With r2SCAN, we obtain for tetragonal Sr2TiRuO6 (space group P4/mmm, tetragonal) (on the lattice of Ba2TiRuO6) a magnetic moment of 0.2 μ_B/atom.

With r2SCAN, we obtain for orthorhombic nickel monosilicide (space group Pmmn, orthorhombic) (-2.25% uniaxial strain along [100]) a lowest optical phonon frequency at Γ (imaginary shown as negative) of 181.2 1/cm.

With PBE, we obtain for cubic Li6MnCl8 (space group Fm-3m, cubic) a formation enthalpy of -1.7 eV atom⁻¹.

With PBE, we obtain for trigonal copper gallium sulfide (space group P3m1, trigonal) a lowest optical phonon frequency at Γ (imaginary shown as negative) of 61.00 1/cm.

Calculations on tetragonal NaCr2O4 (space group I41/amd, tetragonal) (on the lattice of NaMo2O4) with PBE yield a magnetic moment of 0.0 μ_B/atom.

With PET-OMAD-S (machine-learned potential), we obtain for HfWO5 (space group Pm) (+2% biaxial strain in the (001) plane, other dimensions held) an E(ε) − E(0) of 12.56 meV/atom and a mean in-plane stress σ_∥ (positive = tensile) of 7.076 GPa.

Calculations on trigonal ordered Ga0.5Al0.5N (space group P3m1, trigonal) with LDA yield an energy difference ΔE with respect to the Pmn21 phase of 4.11 meV/atom.

With PBE, we obtain for hexagonal Nb2Co3Ga (space group P63/mmc, hexagonal) an average volume per atom of 13 Å³ per atom.